Calculated properties

At the r2SCAN + spin-orbit coupling level, phosphorus pentafluoride (PF$_5$) in I4/m shows a SOC-induced valence-band spin splitting of 0.00 meV, a VB spin-splitting coefficient α of 0.00 eV Å, a conduction-band spin splitting of 0.00 meV and a spin-splitting coefficient α$_{CB}$ of 0.00 eV Å.

According to r2SCAN + spin-orbit coupling, TaCo$_4$Ir in F$\bar{4}$3m has a spin magnetization of 1.18 T.

At the DFT-r2SCAN level, Zr$_2$Pd$_9$Ag in P4/mmm shows an ε$_2$ at 0.5 eV excluding the intraband (Drude) term of 42, an ε$_2$ at 0.75 eV excluding the intraband (Drude) term of 40, an ε$_2$ at 1 eV excluding the intraband (Drude) term of 16, an ε$_2$ at 1.25 eV excluding the intraband (Drude) term of 12, an ε$_2$ at 1.5 eV excluding the intraband (Drude) term of 14 and an ε$_2$ at 2 eV excluding the intraband (Drude) term of 38.

At the DFT-HSE06 level, Cs$_6$OS$_2$ in P2$_1$/c shows a calculated E$_g$^dir of 2.94 eV and a calculated band gap with SOC of 2.93 eV.

According to r2SCAN+rVV10, La$_3$Y$_2$ScTe$_6$ in C2/m has an ε$_2$ at 3 eV excluding the intraband (Drude) term of 2.3 and an ε$_2$ at 5 eV excluding the intraband (Drude) term of 9.8.

At the r2SCAN+rVV10 level, Ca$_2$LaYTe$_4$ in P2/m shows a real part of the relative permittivity at 633 nm of 3.1 and an imaginary part of the dielectric function at 633 nm of 2.0.

At the DFT-r2SCAN level, CoGaRhS4 in P4122 shows a Co 3d electron count per atom (filled states) of 7.7, a centroid of the occupied Co 3d PDOS (E$_F$ = 0) of -1.92 eV, a Ga 4s electron count per atom (filled states) of 1.0, a centroid of the occupied Ga 4s PDOS (E$_F$ = 0) of -8.48 eV, a Ga 4p electron count per atom (filled states) of 1.7 and a Rh 4d electron count per atom (filled states) of 7.8.

According to DFT-r2SCAN, WCo$_2$Ni in P4/mmm has an average Bader volume per W atom of 13.5 Å³, an average Bader volume per Co atom of 10.8 Å³ and an average Bader volume per Ni atom of 10.9 Å³.

According to DFT-r2SCAN, LaPd$_2$Sn$_2$ in P4/nmm has a spectral position of the reflectivity minimum of 450 nm and a reflectivity at the dip of 31 %.

At the DFT-r2SCAN level, GdHg in Pm-3m shows a net magnetization of 3.90 μ_B/atom.

According to DFT-r2SCAN, Pd2AuAl2 in P4/mbm has a ΔH$_f$ of -0.69 eV/atom.

At the DFT-r2SCAN level, Gd$_5$Sn$_3$ in P6$_3$/mcm shows a 5d-projected local density of states at the Fermi level per eV per gadolinium atom of 0.41, a 4f-projected local density of states at the Fermi level per eV per gadolinium atom of 0.004, a 5s-projected local density of states at the Fermi level per eV per tin atom of 0.002 and a 5p-projected local density of states at the Fermi level per eV per tin atom of 0.059.